DFT results

At the DFT (r2SCAN) level, a Zn atom (bonded to 3 O; to 4 O without the defect; 2.70 Å from the defect) at an O vacancy holding one H (charge +1; as H on metal; the missing O was bonded to 2 Ga and 1 Zn; nearest metals Ga at 1.8 Å, Ga at 2.1 Å, Zn at 2.7 Å, In at 3.6 Å and In at 3.9 Å) in low-density a-InGaZnO₄ model with ρ = 5.24 g·cm⁻³ (remark: not checked against measurements; a learned potential made the glass; without the cell's charged background, about 0.2 eV higher per unit of positive charge; with the core hole its sign may differ) shows an initial-state Zn 1s binding-energy shift (relative to its element's mean in the defect-free film) of 0.65 eV and an initial-state Zn 1s binding-energy shift (relative to the same atom without the defect) of 0.83 eV.